According to ωB97X-D3(BJ), gaseous NbI⁻ (sextet, anion of: niobium monoiodide) (remark: a ground state's spin is unsure) has a Hirshfeld atomic charge of Nb of -0.50 e, a Hirshfeld atomic charge of I of -0.50 e, a Hirshfeld spin on Nb of 4.85 and a Hirshfeld spin on I of 0.15.
At the ωB97X-D3(BJ) level, gaseous Nb(OMe)3 (name: trimethoxoniobium) shows a Hirshfeld atomic charge of Nb of 0.52 e and a Hirshfeld charge on each methoxy ligand of -0.17 e.
According to ωB97X-D3(BJ), gaseous Nb(OEt)2⁻ (triplet, anion of: diethoxoniobium) has a Hirshfeld atomic charge of Nb of -0.22 e, a Hirshfeld charge on each ethoxo ligand of -0.39 e, a Hirshfeld spin on Nb of 2.02 and a Hirshfeld spin population on each ethoxo ligand of -0.01.
At the ωB97X-D3(BJ) level, gaseous NbBr2⁻ (quintet, anion of: niobium dibromide) (remark: a ground state's spin is unsure) shows a Hirshfeld atomic charge of Nb of -0.07 e, a per-atom Br Hirshfeld charge of -0.47 e, a Hirshfeld spin on Nb of 3.77 and a Hirshfeld N_α − N_β for each Br atom of 0.11.
At the ωB97X-D3(BJ) level, gaseous NbOF (name: fluorooxoniobium) shows a Hirshfeld atomic charge of Nb of 0.72 e, a Hirshfeld atomic charge of O of -0.41 e, a Hirshfeld atomic charge of F of -0.31 e, a Hirshfeld spin on Nb of 1.97, a Hirshfeld spin on O of -0.01 and a Hirshfeld spin on F of 0.04.
According to ωB97X-D3(BJ), gaseous Nb(O)H3 (name: trihydridooxoniobium) has a Hirshfeld atomic charge of Nb of 0.81 e, a Hirshfeld atomic charge of O of -0.35 e and a per-atom H Hirshfeld charge of -0.16 e.
At the ωB97X-D3(BJ) level, gaseous Nb(NMe2)⁻ (quartet, anion of: (dimethylamido)niobium) shows a Hirshfeld atomic charge of Nb of -0.58 e, a net charge on the dimethylamino ligand from Hirshfeld population analysis of -0.41 e, a Hirshfeld spin on Nb of 2.90 and a Hirshfeld spin population on the dimethylamido ligand of 0.10.
According to ωB97X-D3(BJ), gaseous NbEtCl4⁺ (doublet, cation of: tetrachloro(ethyl)niobium) has a Hirshfeld atomic charge of Nb of 0.81 e, a Hirshfeld (stockholder) charge of the coordinated ethyl group of 0.19 e, a per-atom Cl Hirshfeld charge of 0.00 e, a Hirshfeld spin on Nb of 0.13, a Hirshfeld spin on the Et ligand of 0.74 and a Hirshfeld N_α − N_β for each Cl atom of 0.03.
At the ωB97X-D3(BJ) level, gaseous Nb(NtBu) (name: (tert-butylimido)niobium) shows a Hirshfeld atomic charge of Nb of 0.30 e, a Hirshfeld charge q(NtBu) of -0.30 e, a Hirshfeld spin on Nb of 3.07 and a net spin on the NC(CH₃)₃ ligand by Hirshfeld partitioning of -0.08.
According to ωB97X-D3(BJ), gaseous Nb(NtBu)(NEt2)3 (name: (tert-butylimido)tris(diethylamido)niobium (TBTDEN)) has a Hirshfeld atomic charge of Nb of 0.77 e, a Hirshfeld charge q(NtBu) of -0.28 e, a least positive Hirshfeld charge on one diethylamido ligand of -0.17 e and a most positive Hirshfeld charge on one diethylamido ligand of -0.15 e.
At the ωB97X-D3(BJ) level, gaseous Nb(SH)5⁻ (doublet, anion of: pentakis(sulfanyl)niobium) shows a Hirshfeld atomic charge of Nb of 0.44 e, a least positive Hirshfeld charge on one sulfanyl ligand of -0.31 e, a most positive Hirshfeld charge on one sulfanyl ligand of -0.25 e, a Hirshfeld spin on Nb of 0.82, a lowest Hirshfeld spin population on one sulfanyl ligand of 0.00 and a highest Hirshfeld spin population on one sulfanyl ligand of 0.05.
According to ωB97X-D3(BJ), gaseous Nb(NtBu)⁻ (triplet, anion of: (tert-butylimido)niobium) has a Hirshfeld atomic charge of Nb of -0.45 e, a Hirshfeld charge q(NtBu) of -0.55 e, a Hirshfeld spin on Nb of 2.03 and a net spin on the NC(CH₃)₃ ligand by Hirshfeld partitioning of -0.03.
At the ωB97X-D3(BJ) level, gaseous Nb(OMe)3⁻ (doublet, anion of: trimethoxoniobium) shows a Hirshfeld atomic charge of Nb of 0.16 e, a lowest net charge (Hirshfeld) on an individual methoxido ligand of -0.42 e, a maximum methoxo ligand charge (Hirshfeld) of -0.37 e, a Hirshfeld spin on Nb of 0.93, a minimum Hirshfeld α − β electron population of a single OMe ligand of 0.00 and a highest single-ligand methoxide spin population (Hirshfeld analysis) of 0.07.
At the ωB97X-D3(BJ) level, gaseous Nb(OH)2⁻ (triplet, anion of: dihydroxoniobium) shows a Hirshfeld atomic charge of Nb of -0.35 e, a Hirshfeld (stockholder) charge on each hydroxo group of -0.32 e, a Hirshfeld spin on Nb of 2.00 and a Hirshfeld spin population per hydroxo ligand of 0.00.
At the ωB97X-D3(BJ) level, gaseous NbOF2 (name: difluorooxoniobium) shows a Hirshfeld atomic charge of Nb of 0.96 e, a Hirshfeld atomic charge of O of -0.40 e, a per-atom F Hirshfeld charge of -0.28 e, a Hirshfeld spin on Nb of 0.97, a Hirshfeld spin on O of 0.00 and a Hirshfeld N_α − N_β for each F atom of 0.01.
According to ωB97X-D3(BJ), gaseous NbH5⁺ (doublet, rearranged, cation of: niobium pentahydride) has a Hirshfeld atomic charge of Nb of 0.95 e, a lowest H Hirshfeld atomic charge of -0.10 e, a maximum Hirshfeld atomic charge q_max(H) of 0.04 e, a Hirshfeld spin on Nb of 0.94, a lowest Hirshfeld spin population on a single H atom of 0.01 and a highest Hirshfeld-partitioned spin population at a single H center of 0.02.